DFT results

PBEsol run on coherent interface of Cu(111) with Ru(0001), matched at 1:1 surface cells, rotated by 0°, Ru strained by -6.5% and -6.5% (remark: the same calculation in r2SCAN missed its lab check; an idealized interface; the partner is strained, as a thick film wouldn't be; a lower structure may exist; the partner has distorted; its electronic or magnetic state is unsure) finished: work of adhesion of the interface = 3.89 J/m^2